Calculations on PtRb$_2$ in Fm-3m with PBEsol yield a compression modulus of 16 GPa.
Calculations on Y2TeS in R3m with PET-OMat-S (machine-learned potential) yield a compression modulus of 73 GPa.